Simulation summary

zinc-blende ZnSe (F-43m), neutral point defect Va_Se, 32-atom host supercell by HSE06@PBE => computed widest DOS gap near the Fermi level EF 2.544 eV, computed HOMO-LUMO energy gap ΔEHL 2.544 eV [observed: undoped ZnSe (F-43m): band gap 2.67 eV (300 K, direct)]